MgZnO2 in P4/mmm (+3% uniaxial strain along [110]) was studied in PET-MAD-S 1.6 (machine-learned potential), where its E_strain equals 4.842 meV per atom and its σ_uniaxial (tensile > 0) equals 5.172 GPa.
Within hybrid DFT (HSE06), V3Li in Cmmm is found to have an electronic DOS in a window of about ±0.2 eV centered on the Fermi energy of 0.591 states/eV per atom and a ⟨vF⟩ of 4.605 10⁵ m/s.